Calculated properties

rhombohedral Tl2SnPbBr6 (R3) by SevenNet-l3i5 (machine-learned potential) => E_form -0.96 eV/atom
tetragonal BaMg2CdGa (I4mm) by DFT-r2SCAN => E_form -0.31 eV/atom
monoclinic Al2BiSbTe4 (P2/m) by DFT-r2SCAN => E_form -0.09 eV/atom
monoclinic SnWMoS6 (Cm) by r²SCAN+D3(BJ) => E_form -0.65 eV/atom
orthorhombic LaAuOS (Cmme) by TPSS (remark: doubtful: it includes the strain energy of another functional's geometry) => E_form -2.01 eV/atom
tetragonal BaAl4GeSi2 (P4/mmm) by SG4 => E_form -0.12 eV/atom
monoclinic LuInSi2O7 (C2) by MACE-MPA-0 (machine-learned potential) => E_form -2.93 eV/atom
monoclinic ordered AuAlS0.5Te0.5Se (C2) by MS0 => E_form -0.52 eV/atom
monoclinic MgAlBF8 (Cm) by rVV10 => E_form -3.35 eV/atom
Ca3HgZn2Te6 (P3m1) by DFT-PBEsol => E_form -0.76 eV/atom
orthorhombic NbRuRhPt (Pmmm) by PET-OMat-S (machine-learned potential) => E_form -0.48 eV/atom
cubic Co3PdMn4 (Im-3m) by PET-OMat-S (machine-learned potential) => E_form -0.03 eV/atom
tetragonal CaPtNiGa2 (I-4m2) by DFT-PBEsol => E_form -0.63 eV/atom
orthorhombic LuTaN2O (Pmc2_1) by r²SCAN+D3(BJ)-ATM (remark: doubtful: it includes the strain energy of another functional's geometry) => E_form -2.17 eV/atom
trigonal LaAu2ZnGe2 (P-3m1) by DFT-r2SCAN => E_form -0.48 eV/atom
tetragonal Zr2NbC2N (I4/mmm) by DFT-HSE06 => E_form -1.08 eV/atom
orthorhombic AuP (Imma) by OFR2 => E_form -0.10 eV/atom
rhombohedral GaAl3NAs3 (R3m) by vdW-DF-cx (remark: doubtful: it includes the strain energy of another functional's geometry) => E_form -0.37 eV/atom
orthorhombic Ba3BrCl5 (Amm2) by MS2 (remark: doubtful: it includes the strain energy of another functional's geometry) => E_form -2.67 eV/atom
KNa3Te2 (P-4m2) by r²SCAN+D4 (remark: doubtful: it includes the strain energy of another functional's geometry) => E_form -1.10 eV/atom
GaB4As3Sb2 (R3m) by DFT-PBEsol => E_form 0.21 eV/atom
rhombohedral SrSbH (R3m) by RPA@r²SCAN => E_form -0.63 eV/atom
trigonal Ba2SrAs2 (P-3m1) by RPA@r²SCAN (remark: doubtful: it includes the strain energy of another functional's geometry) => E_form -1.22 eV/atom
cubic YScF6 (Fm-3m) by mBEEF => E_form -4.34 eV/atom
orthorhombic Al3B2P5 (Imm2) by MS1 => E_form -0.47 eV/atom
tetragonal Sc3VRu4 (P4/mmm) by SevenNet-0 (machine-learned potential) => E_form -0.55 eV/atom
rhombohedral K4CdAs2 (R-3m) by DFT (LDA) => E_form -0.43 eV/atom
monoclinic Hf2ZrSe4S2 (Cm) by DFT-PBEsol => E_form -1.34 eV/atom
CrRh4 (I4/mmm) by MS-B86bl => E_form -0.01 eV/atom
orthorhombic CsSnBr3 by PET-OMAD-S+D3(BJ) (machine-learned potential) => E_form -1.49 eV/atom
cubic FeRuRhGe (F-43m) by RPA@PBEsol (remark: doubtful: it includes the strain energy of another functional's geometry) => E_form -0.33 eV/atom
rhombohedral MgGeN2 (R3m) by DFT-r2SCAN (remark: doubtful) => E_form -0.50 eV/atom